| crystal | space group | case | method | remark | result |
|---|---|---|---|---|---|
| C6H3Cl2OTl | P21/c | H vacancy, site 4e at 0.14 0.68 0.57 | r²SCAN+rVV10 with HSE06 band edges | - | N_unpaired (q = 0) 1; N_unpaired (q = -1) 0.00 |
| Mg4CdS5 | I-4m2 | Cd on Mg's site, site 4e at 0 0 0.2 | r²SCAN with HSE06 band edges | - | N_unpaired (q = +1) 1; N_unpaired (q = 0) 0.00 |
| α-quartz SiO2 | P3221 | interstitial Na | r²SCAN with HSE06 band edges | further charges may be stable | N_unpaired (q = +1) 0.00; N_unpaired (q = 0) 1 |
| Au2O(SeO3)2 | Pba2 | Ni on Au's site | r²SCAN+rVV10 with HSE06 band edges | - | N_unpaired (q = 0) 1; N_unpaired (q = -1) 0.00 |